Simulation summary

bare cubic TaN(100), distorted, Si atom (bonded to H and 3 C) of intact adsorbed SiHMe3, coverage 0.65 per nm²; r2SCAN on r2SCAN+rVV10 geometries (remark: the thin slab distorts; the surface is metastable, as it has a lower form; at best metastable, as a reacted form is lower); Q_Bader of Si (ground state): 2.76 e
4H-silicon carbide, S–O complex (S_C–O_i), 4H polytype, charge 0, on the C site with 4 Si at 1.89 Å, atom: Si with 1 O at 1.74 Å, 3 C at 1.88 to 1.94 Å and 1 S at 2.27 Å, 1.7 Å from the defect; DFT-r2SCAN; QTAIM atomic charge of Si in the ground state: 2.79 e; Si Bader charge variation ΔQ with respect to the perfect lattice: 0.06 e